Computed values

We ran r2SCAN on interstitial He in NbAl3 (I4/mmm) (most stable site, He next to 5 Al) and found that its minimum He-Al distance is 1.75 Å and its distance between the He atom and the closest Al site of the perfect lattice is 1.29 Å.